Computed values

Q: What does r²SCAN give for M-type GdTaO4 (space group C2/c) (at 300 K)?
A: The phonon thermal conductivity is 5.5 W/mK, the isotope-pure lattice thermal conductivity (LTC) is 5.5 W/mK, the lattice thermal conductivity including grain-boundary scattering (100 nm grains) is 3.9 W/mK, the lattice thermal diffusivity αL is 2.2 mm²/s, the CV is 2.52 MJ/(m³ K) and the heat-capacity-weighted anharmonic linewidth-to-frequency ratio in percent is 2.2.

Task: estimate the r2SCAN+rVV10 result for SrCaSeS (space group R3m) (at 300 K).
Answer: a-axis phonon thermal conductivity κph 7.5 W/mK, LTC along the b-axis 7.5 W/mK and κ_lat (c axis) 7.0 W/mK

Q: What does r²SCAN give for Ho(TeO3)Cl (space group Pnma, #62) (at 300 K)?
A: The phonon thermal conductivity is 1.8 W/mK, the isotope-pure lattice thermal conductivity (LTC) is 1.8 W/mK, the lattice thermal conductivity including grain-boundary scattering (100 nm grains) is 1.5 W/mK, the lattice thermal diffusivity αL is 1.0 mm²/s, the CV is 1.76 MJ/(m³ K) and the heat-capacity-weighted anharmonic linewidth-to-frequency ratio in percent is 3.1.

Task: estimate the r2SCAN+U result for manganese(IV) oxide (space group Fd-3m, #227) (at 600 K).
Answer: phonon thermal conductivity 20 W/mK, isotope-pure lattice thermal conductivity (LTC) 20 W/mK, lattice thermal conductivity including grain-boundary scattering (100 nm grains) 13 W/mK, lattice thermal diffusivity αL 5.8 mm²/s, CV 3.41 MJ/(m³ K) and heat-capacity-weighted anharmonic linewidth-to-frequency ratio in percent 0.90

Q: What does r²SCAN give for MgTiIrGa (space group F-43m) (at 300 K)?
A: The phonon thermal conductivity is 3.5 W/mK, the isotope-pure lattice thermal conductivity (LTC) is 3.5 W/mK, the lattice thermal conductivity including grain-boundary scattering (100 nm grains) is 2.9 W/mK, the lattice thermal diffusivity αL is 1.4 mm²/s, the CV is 2.49 MJ/(m³ K) and the heat-capacity-weighted anharmonic linewidth-to-frequency ratio in percent is 2.6.

Task: estimate the r2SCAN+U result for Sr2PbO4-type manganese(II) orthogermanate (at 300 K).
Answer: a-axis phonon thermal conductivity κph 7.3 W/mK, LTC along the b-axis 6.5 W/mK and κ_lat (c axis) 12 W/mK

Task: estimate the r²SCAN result for Ba3Zr2O7 (space group I4/mmm, #139) (at 300 K).
Answer: phonon thermal conductivity 3.3 W/mK, isotope-pure lattice thermal conductivity (LTC) 3.3 W/mK, lattice thermal conductivity including grain-boundary scattering (100 nm grains) 2.7 W/mK, lattice thermal diffusivity αL 1.5 mm²/s, CV 2.19 MJ/(m³ K) and heat-capacity-weighted anharmonic linewidth-to-frequency ratio in percent 4.5

Q: What does r²SCAN give for C15 TaCo2 (at 600 K) (remark: metallic, and in good metals electrons carry most of the heat; the lattice part leaves out scattering by electrons, so may be too high)?
A: The phonon thermal conductivity is 7.6 W/mK, the isotope-pure lattice thermal conductivity (LTC) is 7.6 W/mK, the lattice thermal conductivity including grain-boundary scattering (100 nm grains) is 6.1 W/mK, the lattice thermal diffusivity αL is 2.4 mm²/s, the CV is 3.17 MJ/(m³ K) and the heat-capacity-weighted anharmonic linewidth-to-frequency ratio in percent is 1.1.

Task: estimate the r²SCAN result for RaAc2PtO5 (space group P4/mbm, #127) (at 600 K).
Answer: a-axis phonon thermal conductivity κph 1.5 W/mK, LTC along the b-axis 1.5 W/mK and κ_lat (c axis) 1.6 W/mK

Q: What does r2SCAN+rVV10 give for AlSe (space group C2/m) (at 600 K)?
A: The a-axis phonon thermal conductivity κph is 1.1 W/mK, the LTC along the b-axis is 7.0 W/mK and the κ_lat (c axis) is 1.4 W/mK.

Task: estimate the r2SCAN+U result for NiGeF6 (space group R-3, #148) (at 600 K).
Answer: phonon thermal conductivity 4.3 W/mK, isotope-pure lattice thermal conductivity (LTC) 4.3 W/mK, lattice thermal conductivity including grain-boundary scattering (100 nm grains) 3.6 W/mK, lattice thermal diffusivity αL 1.3 mm²/s, CV 3.38 MJ/(m³ K) and heat-capacity-weighted anharmonic linewidth-to-frequency ratio in percent 4.7

Q: What does r²SCAN give for Sr6BiAl(BO3)6 (space group R-3) (at 300 K)?
A: The phonon thermal conductivity is 1.6 W/mK, the isotope-pure lattice thermal conductivity (LTC) is 1.6 W/mK, the lattice thermal conductivity including grain-boundary scattering (100 nm grains) is 1.4 W/mK, the lattice thermal diffusivity αL is 0.72 mm²/s, the CV is 2.28 MJ/(m³ K) and the heat-capacity-weighted anharmonic linewidth-to-frequency ratio in percent is 3.3.